Relaxed structures from a DFT study of Pd on Si's site at the 30° Shockley partial in Si (Fd-3m)

They can include metastable forms and reference structures, such as a clean host or a free molecule. Learned potentials proposed many of the starting structures, and made any amorphous part.

The defect in the dipole's cell (PdSi575), relaxed in r2SCAN:
576
Lattice="20.5541 -18.8822 0.9265 19.5229 18.8822 -0.7957 0 0 15.3992" pbc="T T T"
Si 11.991 9.032 -0.33
Si 27.568 9.826 -0.255
Si 16.5 5.889 -0.158
Si 25.386 6.669 -0.165
Si 25.364 9.019 -0.179
Si 14.231 9.815 -0.215
Si 14.256 12.186 -0.204
Si 16.552 3.532 -0.088
Si 23.234 3.529 -0.064
Si 23.176 5.881 -0.121
Si 18.726 6.667 -0.126
Si 18.707 9.023 -0.146
Si 20.931 9.806 -0.137
Si 20.939 12.163 -0.112
Si 23.158 12.949 -0.133
Si 16.5 12.953 -0.13
Si 16.554 15.311 -0.06
Si 23.192 15.306 -0.07
Si 21.025 2.739 -0.045
Si 18.795 16.103 -0.03
Si 12.38 -0.41 0.14
Si 18.922 -0.398 0.081
Si 14.552 0.389 0.066
Si 21.129 0.386 0.064
Si 25.775 -2.746 0.247
Si 12.423 -2.778 0.266
Si 10.289 -6.033 0.44
Si 10.284 -3.725 0.438
Si 30.355 -3.413 0.391
Si 30.339 -5.819 0.475
Si 8.049 -6.724 0.559
Si 32.667 -2.686 0.618
Si 5.875 -2.771 0.671
Si 5.945 -0.39 0.847
Si 3.778 0.41 0.938
Si 39.515 -0.411 1.071
Si 37.312 0.389 1.113
Si 4.058 2.764 1.162
Si 6.328 3.531 1.24
Pd 32.75 -0.437 1.32
Si 6.375 5.897 1.315
Si 33.117 3.608 1.462
Si 33.136 5.947 1.493
Si 8.625 6.652 1.511
Si 28.705 6.717 1.627
Si 28.69 9.056 1.641
Si 10.876 9.854 1.564
Si 9.183 -0.622 1.717
Si 10.949 2.695 1.676
Si 30.915 2.875 1.723
Si 13.135 5.881 1.672
Si 26.511 5.894 1.748
Si 15.356 9.034 1.722
Si 13.173 3.517 1.757
Si 26.56 3.54 1.805
Si 19.845 5.88 1.807
Si 15.366 6.67 1.75
Si 22.063 6.663 1.802
Si 22.04 9.016 1.785
Si 17.589 9.81 1.774
Si 24.255 9.799 1.753
Si 24.255 12.148 1.774
Si 17.605 12.169 1.798
Si 19.835 12.954 1.82
Si 24.499 0.389 1.944
Si 17.683 2.743 1.859
Si 24.361 2.743 1.86
Si 19.901 3.525 1.867
Si 19.882 15.311 1.89
Si 22.108 16.106 1.877
Si 15.601 -0.4 2.039
Si 22.289 -0.401 1.978
Si 28.968 -0.364 1.978
Si 11.245 0.369 2.036
Si 17.807 0.391 2.002
Si 17.948 -16.126 2.103
Si 20.176 -15.323 2.082
Si 20.186 -3.535 2.109
Si 15.729 -2.753 2.127
Si 22.405 -2.753 2.113
Si 20.233 -12.965 2.154
Si 15.821 -12.157 2.211
Si 22.464 -12.179 2.166
Si 15.823 -9.808 2.234
Si 22.487 -9.818 2.194
Si 18.039 -9.026 2.194
Si 24.722 -9.037 2.238
Si 18.019 -6.672 2.179
Si 24.719 -6.673 2.215
Si 13.573 -5.905 2.245
Si 20.237 -5.89 2.167
Si 13.53 -3.552 2.192
Si 26.935 -3.518 2.203
Si 26.954 -5.883 2.288
Si 9.169 -2.882 2.329
Si 29.173 -2.696 2.277
Si 29.202 -9.845 2.392
Si 11.39 -9.065 2.357
Si 11.377 -6.726 2.375
Si 31.449 -6.639 2.44
Si 6.942 -5.954 2.502
Si 6.96 -3.616 2.545
Si 31.024 0.669 2.523
Si 33.681 -5.843 2.61
Si 33.722 -3.44 2.65
Si 7.251 0.367 2.694
Si 35.994 -2.747 2.786
Si 2.704 -0.407 2.855
Si 0.51 0.399 2.903
Si 36.12 -0.38 2.986
Si 7.474 2.708 3.148
Si 33.925 0.49 3.183
Si 34.172 2.825 3.378
Si 32.03 6.719 3.441
Si 9.746 3.435 3.531
Si 9.752 5.828 3.47
Si 11.991 9.038 3.516
Si 29.793 3.738 3.599
Si 29.788 6.042 3.571
Si 11.987 6.655 3.568
Si 14.224 9.838 3.622
Si 27.584 9.813 3.592
Si 14.24 12.219 3.629
Si 14.319 2.736 3.723
Si 27.664 2.773 3.737
Si 16.496 5.884 3.69
Si 23.187 5.881 3.725
Si 18.723 6.664 3.722
Si 25.397 6.674 3.679
Si 18.707 9.022 3.701
Si 25.371 9.024 3.668
Si 20.931 9.807 3.711
Si 20.945 12.165 3.734
Si 16.487 12.97 3.715
Si 23.168 12.951 3.713
Si 21.033 2.74 3.801
Si 16.545 3.526 3.762
Si 23.241 3.527 3.78
Si 16.535 15.332 3.787
Si 23.213 15.309 3.773
Si 18.776 16.112 3.823
Si 18.964 -0.396 3.917
Si 25.564 -0.397 3.906
Si 14.441 0.386 3.946
Si 21.171 0.388 3.897
Si 27.75 0.406 3.851
Si 21.266 -16.117 3.996
Si 23.51 -15.322 4.02
Si 19.062 -2.75 4.024
Si 12.228 -0.428 4.045
Si 16.875 -15.306 4.056
Si 16.913 -12.951 4.12
Si 23.571 -12.962 4.094
Si 19.134 -12.169 4.088
Si 19.147 -9.812 4.116
Si 21.371 -9.031 4.116
Si 21.357 -6.673 4.1
Si 16.906 -5.891 4.105
Si 23.584 -5.894 4.124
Si 16.853 -3.538 4.051
Si 23.541 -3.537 4.057
Si 12.417 -2.774 4.123
Si 25.767 -2.745 4.093
Si 25.815 -12.186 4.157
Si 25.844 -9.818 4.177
Si 14.715 -9.027 4.17
Si 14.696 -6.678 4.158
Si 28.098 -6.654 4.242
Si 12.511 -9.831 4.255
Si 28.085 -9.036 4.29
Si 10.246 -5.914 4.296
Si 30.335 -5.829 4.335
Si 10.226 -3.553 4.3
Si 30.354 -3.437 4.275
Si 8.047 -6.723 4.409
Si 5.916 -2.791 4.511
Si 32.628 -2.688 4.62
Si 6.125 -0.429 4.632
Si 3.915 0.392 4.738
Si 39.434 -0.399 4.924
Si 30.904 0.669 4.925
Si 37.22 0.407 4.976
Si 4.077 2.755 4.999
Si 32.952 -0.37 5.125
Si 6.341 3.52 5.073
Si 6.382 5.888 5.155
Si 33.12 3.661 5.319
Si 33.134 5.987 5.361
Si 8.629 6.647 5.356
Si 10.874 9.845 5.416
Si 10.921 2.681 5.54
Si 30.918 2.932 5.463
Si 13.126 5.871 5.523
Si 28.694 6.737 5.531
Si 28.686 9.07 5.519
Si 13.158 3.502 5.61
Si 26.502 5.902 5.606
Si 15.359 6.667 5.593
Si 22.065 6.662 5.647
Si 15.352 9.034 5.558
Si 22.04 9.015 5.631
Si 17.588 9.809 5.617
Si 24.255 9.797 5.601
Si 24.252 12.146 5.626
Si 17.606 12.17 5.635
Si 17.688 2.743 5.703
Si 24.35 2.745 5.717
Si 19.905 3.525 5.713
Si 26.545 3.549 5.657
Si 19.849 5.879 5.652
Si 19.837 12.954 5.662
Si 19.89 15.313 5.726
Si 22.118 16.108 5.714
Si 15.636 -0.4 5.844
Si 28.951 -0.35 5.759
Si 17.833 0.391 5.821
Si 24.466 0.392 5.83
Si 20.171 -15.321 5.936
Si 22.265 -0.401 5.85
Si 17.938 -16.115 5.964
Si 20.229 -12.962 6.006
Si 22.461 -12.175 6.019
Si 22.486 -9.815 6.045
Si 18.042 -9.02 6.047
Si 18.019 -6.668 6.034
Si 20.236 -5.888 6.019
Si 13.536 -3.555 6.041
Si 20.184 -3.534 5.961
Si 15.734 -2.754 5.968
Si 22.402 -2.753 5.964
Si 11.09 0.349 5.986
Si 15.827 -12.144 6.063
Si 15.826 -9.797 6.088
Si 24.72 -9.034 6.09
Si 24.717 -6.671 6.065
Si 13.578 -5.907 6.088
Si 26.951 -5.879 6.138
Si 26.923 -3.511 6.058
Si 29.157 -2.688 6.128
Si 29.201 -9.852 6.241
Si 11.389 -9.064 6.185
Si 11.38 -6.728 6.178
Si 31.447 -6.653 6.299
Si 9.145 -2.874 6.306
Si 6.938 -5.958 6.356
Si 6.944 -3.621 6.422
Si 33.69 -5.886 6.49
Si 33.727 -3.516 6.557
Si 2.752 -0.403 6.639
Si 7.088 0.394 6.644
Si 35.991 -2.759 6.656
Si 0.55 0.4 6.697
Si 36.154 -0.397 6.929
Si 9.14 -0.621 6.958
Si 7.444 2.723 7.017
Si 33.96 0.431 7.096
Si 34.158 2.793 7.205
Si 9.744 5.829 7.323
Si 32.023 6.739 7.306
Si 9.73 3.441 7.387
Si 29.834 3.591 7.445
Si 29.82 5.942 7.425
Si 11.983 6.648 7.418
Si 11.992 9.027 7.365
Si 27.567 9.831 7.449
Si 16.501 5.887 7.533
Si 25.384 6.673 7.534
Si 18.709 9.022 7.546
Si 25.363 9.022 7.52
Si 14.233 9.808 7.475
Si 14.261 12.174 7.484
Si 14.332 2.736 7.569
Si 27.655 2.776 7.583
Si 16.553 3.531 7.607
Si 23.23 3.53 7.634
Si 23.175 5.882 7.577
Si 18.728 6.665 7.568
Si 20.932 9.805 7.558
Si 20.94 12.163 7.581
Si 16.502 12.95 7.563
Si 23.159 12.949 7.562
Si 16.561 15.309 7.631
Si 23.194 15.306 7.624
Si 25.623 -0.394 7.749
Si 27.823 0.427 7.679
Si 21.023 2.74 7.653
Si 18.802 16.104 7.668
Si 21.279 -16.117 7.839
Si 12.38 -0.411 7.84
Si 18.924 -0.397 7.777
Si 14.554 0.389 7.765
Si 21.131 0.386 7.758
Si 16.858 -15.311 7.914
Si 23.521 -15.326 7.858
Si 23.576 -12.966 7.937
Si 19.13 -12.172 7.941
Si 21.357 -6.674 7.95
Si 16.846 -3.535 7.903
Si 23.535 -3.536 7.909
Si 19.055 -2.75 7.875
Si 25.76 -2.745 7.946
Si 16.908 -12.954 7.974
Si 25.82 -12.195 8.001
Si 19.146 -9.815 7.967
Si 25.843 -9.826 8.024
Si 14.709 -9.027 8.025
Si 21.37 -9.032 7.968
Si 14.686 -6.678 8.013
Si 16.897 -5.888 7.958
Si 23.583 -5.893 7.975
Si 12.424 -2.778 7.966
Si 12.492 -9.802 8.114
Si 28.082 -9.042 8.139
Si 28.089 -6.661 8.092
Si 10.291 -6.035 8.143
Si 10.285 -3.726 8.139
Si 30.329 -3.445 8.129
Si 30.324 -5.837 8.187
Si 8.048 -6.721 8.261
Si 5.877 -2.773 8.366
Si 32.6 -2.713 8.491
Si 5.941 -0.391 8.537
Si 3.773 0.409 8.626
Si 39.554 -0.411 8.758
Si 37.37 0.397 8.807
Si 4.055 2.762 8.86
Si 6.326 3.528 8.939
Si 32.816 -0.38 8.997
Si 6.372 5.892 9.014
Si 33.115 3.613 9.171
Si 33.133 5.951 9.204
Si 8.623 6.645 9.21
Si 28.694 6.735 9.344
Si 10.875 9.835 9.263
Si 9.179 -0.622 9.414
Si 10.948 2.693 9.375
Si 30.906 2.883 9.39
Si 13.136 5.877 9.37
Si 15.37 6.659 9.443
Si 15.363 9.018 9.41
Si 28.686 9.069 9.352
Si 13.173 3.514 9.456
Si 26.544 3.55 9.509
Si 19.845 5.88 9.506
Si 26.503 5.903 9.453
Si 22.062 6.663 9.502
Si 22.038 9.017 9.484
Si 17.594 9.801 9.467
Si 24.254 9.8 9.454
Si 24.253 12.15 9.473
Si 17.614 12.159 9.487
Si 19.841 12.949 9.516
Si 17.683 2.745 9.558
Si 24.349 2.747 9.563
Si 19.901 3.526 9.568
Si 19.894 15.306 9.582
Si 22.117 16.105 9.574
Si 15.604 -0.398 9.74
Si 22.272 -0.4 9.683
Si 28.831 -0.376 9.665
Si 11.242 0.367 9.735
Si 17.811 0.392 9.702
Si 24.472 0.393 9.654
Si 17.962 -16.117 9.804
Si 20.186 -15.32 9.781
Si 20.181 -3.536 9.81
Si 15.73 -2.752 9.827
Si 22.398 -2.753 9.814
Si 20.237 -12.963 9.854
Si 15.821 -12.156 9.917
Si 22.467 -12.18 9.866
Si 15.823 -9.807 9.938
Si 22.485 -9.82 9.895
Si 18.039 -9.026 9.895
Si 24.718 -9.042 9.938
Si 18.018 -6.673 9.88
Si 24.709 -6.68 9.915
Si 13.573 -5.903 9.948
Si 20.235 -5.89 9.867
Si 13.53 -3.55 9.894
Si 26.902 -3.529 9.909
Si 26.939 -5.892 9.989
Si 9.168 -2.882 10.028
Si 29.125 -2.708 9.986
Si 30.892 0.617 9.976
Si 29.199 -9.856 10.091
Si 11.389 -9.061 10.071
Si 11.377 -6.723 10.082
Si 31.451 -6.666 10.141
Si 6.941 -5.953 10.204
Si 6.959 -3.615 10.245
Si 33.703 -5.918 10.325
Si 33.752 -3.556 10.381
Si 7.243 0.366 10.391
Si 36.018 -2.784 10.49
Si 2.719 -0.408 10.552
Si 0.531 0.396 10.601
Si 36.293 -0.431 10.714
Si 34.132 0.369 10.827
Si 7.471 2.705 10.847
Si 34.197 2.748 11.038
Si 9.744 3.43 11.231
Si 9.75 5.822 11.17
Si 32.034 6.7 11.157
Si 11.993 9.024 11.216
Si 29.795 3.713 11.283
Si 29.79 6.022 11.27
Si 11.986 6.644 11.268
Si 14.237 9.791 11.321
Si 27.58 9.817 11.302
Si 14.268 12.151 11.324
Si 14.319 2.737 11.424
Si 27.655 2.77 11.431
Si 16.495 5.884 11.392
Si 23.183 5.883 11.428
Si 18.722 6.664 11.423
Si 25.393 6.676 11.386
Si 18.707 9.021 11.401
Si 25.368 9.026 11.371
Si 20.931 9.806 11.411
Si 20.945 12.163 11.434
Si 16.505 12.936 11.413
Si 23.167 12.951 11.414
Si 21.03 2.741 11.504
Si 16.545 3.526 11.463
Si 23.238 3.528 11.486
Si 16.568 15.292 11.478
Si 23.214 15.309 11.475
Si 18.799 16.099 11.519
Si 18.963 -0.395 11.623
Si 25.532 -0.399 11.621
Si 14.441 0.387 11.646
Si 21.17 0.389 11.609
Si 27.703 0.404 11.561
Si 21.268 -16.119 11.699
Si 23.511 -15.324 11.721
Si 19.061 -2.75 11.726
Si 12.227 -0.427 11.745
Si 16.878 -15.323 11.756
Si 16.914 -12.965 11.821
Si 23.571 -12.965 11.794
Si 19.133 -12.176 11.789
Si 19.144 -9.819 11.816
Si 21.368 -9.035 11.817
Si 21.351 -6.678 11.801
Si 16.905 -5.893 11.807
Si 23.577 -5.899 11.826
Si 16.852 -3.54 11.752
Si 23.526 -3.543 11.76
Si 12.416 -2.773 11.823
Si 25.745 -2.748 11.797
Si 25.814 -12.191 11.857
Si 25.841 -9.824 11.877
Si 14.714 -9.032 11.874
Si 14.695 -6.681 11.861
Si 28.09 -6.667 11.938
Si 12.512 -9.845 11.964
Si 28.081 -9.045 11.989
Si 10.244 -5.91 11.999
Si 30.328 -5.851 12.027
Si 10.225 -3.549 12.001
Si 30.342 -3.465 11.96
Si 8.044 -6.72 12.115
Si 5.916 -2.791 12.212
Si 32.631 -2.763 12.29
Si 6.124 -0.429 12.336
Si 3.914 0.391 12.445
Si 30.956 0.593 12.431
Si 39.498 -0.415 12.642
Si 33.004 -0.45 12.706
Si 37.306 0.382 12.693
Si 4.077 2.754 12.702
Si 6.34 3.518 12.774
Si 6.381 5.886 12.856
Si 33.144 3.558 13.01
Si 30.935 2.842 13.108
Si 33.146 5.912 13.057
Si 8.628 6.643 13.056
Si 10.873 9.834 13.114
Si 10.92 2.681 13.241
Si 13.126 5.87 13.226
Si 28.703 6.716 13.233
Si 28.69 9.055 13.219
Si 13.158 3.501 13.311
Si 26.504 5.897 13.308
Si 15.361 6.661 13.301
Si 22.063 6.663 13.35
Si 15.355 9.025 13.271
Si 22.037 9.016 13.334
Si 17.59 9.803 13.323
Si 24.252 9.798 13.305
Si 24.249 12.147 13.329
Si 17.611 12.162 13.345
Si 29.001 -0.36 13.405
Si 17.687 2.745 13.406
Si 24.354 2.743 13.421
Si 19.903 3.527 13.416
Si 26.551 3.544 13.359
Si 19.846 5.881 13.355
Si 19.841 12.949 13.367
Si 19.893 15.307 13.432
Si 22.12 16.107 13.419
Si 15.634 -0.4 13.545
Si 17.831 0.393 13.525
Si 20.169 -15.326 13.641
Si 22.269 -0.401 13.565
Si 24.473 0.39 13.553
Si 17.94 -16.132 13.667
Si 20.229 -12.968 13.707
Si 22.46 -12.178 13.72
Si 22.484 -9.818 13.745
Si 18.037 -9.03 13.747
Si 18.016 -6.676 13.735
Si 20.233 -5.892 13.72
Si 13.535 -3.555 13.741
Si 20.181 -3.537 13.664
Si 26.918 -3.516 13.749
Si 15.733 -2.754 13.669
Si 22.399 -2.755 13.669
Si 11.089 0.349 13.686
Si 15.823 -12.168 13.762
Si 15.822 -9.815 13.788
Si 24.719 -9.037 13.79
Si 24.716 -6.673 13.764
Si 13.577 -5.907 13.788
Si 26.95 -5.882 13.833
Si 29.152 -2.695 13.806
Si 29.2 -9.857 13.94
Si 11.389 -9.067 13.885
Si 11.379 -6.729 13.877
Si 31.446 -6.667 13.99
Si 9.143 -2.871 14.007
Si 6.935 -5.955 14.06
Si 6.941 -3.618 14.125
Si 33.707 -5.956 14.162
Si 33.767 -3.609 14.19
Si 36.019 -2.802 14.329
Si 7.087 0.395 14.349
Si 2.761 -0.405 14.357
Si 0.562 0.394 14.424
Si 36.172 -0.443 14.591
Si 9.139 -0.619 14.661
Si 7.445 2.725 14.718
Si 33.93 0.212 14.768
Si 34.121 2.644 14.928
Si 9.744 5.831 15.025
Si 32.032 6.713 14.987
Si 9.73 3.443 15.088
Si 29.869 3.524 15.126
Si 29.839 5.891 15.112
Si 11.983 6.651 15.12
Si 14.332 2.737 15.27
Si 27.675 2.76 15.277
Si 27.919 0.419 15.375
Si 21.279 -16.119 15.542
Si 25.686 -0.393 15.453
Si 16.817 -15.367 15.614
Si 23.522 -15.325 15.561
Si 23.578 -12.964 15.638
Si 19.116 -12.193 15.64
Si 21.357 -6.678 15.65
Si 16.844 -3.537 15.603
Si 23.544 -3.534 15.609
Si 19.053 -2.751 15.577
Si 16.889 -12.994 15.673
Si 25.822 -12.192 15.701
Si 19.139 -9.829 15.666
Si 25.847 -9.821 15.724
Si 14.708 -9.034 15.72
Si 21.365 -9.038 15.667
Si 14.684 -6.683 15.711
Si 16.895 -5.891 15.657
Si 23.586 -5.894 15.675
Si 12.495 -9.821 15.803
Si 28.089 -9.035 15.837
Si 28.098 -6.65 15.786
